Calculated properties

triclinic ZnCd₃O₄ [P1̄] (ordered Cm structure) was studied in DFT-r2SCAN (remark: doubtful: it includes the strain energy of another functional's geometry), where its energy per atom referenced to the C2/m atomic arrangement equals 0.001 meV atom⁻¹. Y2Sc2InN5 [P1] (P1 order with 53% unlike pairs) was studied in DFT (LDA) (remark: doubtful: it includes the strain energy of another functional's geometry), where its energy per atom referenced to the C2/m atomic arrangement equals -0.903 meV atom⁻¹.